Simulation summary

LDA run on ZrMoRu₂N₂ (P4mm) finished: unit-cell edge length a = 2.964 Å, length of lattice vector c = 8.395 Å, ρ = 9.395 g/cm3, mean NN distance = 2.052 Å
PBE0@PBE run on HfZr₂GeO₈ (Amm2), P = 1.5 GPa finished: calculated bandgap energy = 5.00 eV
PBEsol run on TaCo₄Al (P3̄m1), AFM stacking of FM (112̄0) layers (remark: doubtful: the cell isn't fully relaxed) finished: net spin moment = 0.29 μB/atom
PBEsol run on ordered Sc₀.₅Ga₀.₅N (P6̄m2), lattice parameters set to ScAlN₂ values finished: calculated direct band gap = 0.677 eV
PET-OMat-S (machine-learned potential) run on AgIn (Fd3̄m) finished: E_form = 0.07 eV per atom
HSE06 run on Zr₃VO₈ (Pm3̄m) finished: calculated bandgap energy = 0.00 eV
PBEsol run on MnCr2Se4 (C2/m) finished: volume per atom = 18.6 A^3/atom
LDA run on ordered Ta₀.₂₅Nb₀.₇₅N (P3m1), P = 3 GPa finished: ΔV/V0 = -0.856 %
MACE-MPA-0 (machine-learned potential) run on Ca2ZrTiO4S2 (I4mm) (remark: without LO-TO splitting) finished: top zone-centre optical mode = 683 cm^-1
PBE run on Ca₃Zr₂HfO₉ (P3̄m1) finished: ρ = 4.882 g/cm3, mean NN distance = 2.172 Å, unit-cell edge length a = 5.832 Å, length of lattice vector c = 7.218 Å, average distance from the Ca site to its 12 nearest neighbors = 2.927 Å
r2SCAN run on TiTaNb₂Co₈ (R3m), ε_biax = +3% in the (0001) plane finished: lattice strain Δd/d0 of the (0001) planes = -1.965 %
PBE run on ordered ZnS₀.₅Se₀.₅ (P3m1), uniaxially strained by +0.75% along [112̄0] finished: mean transverse normal strain = -0.212 %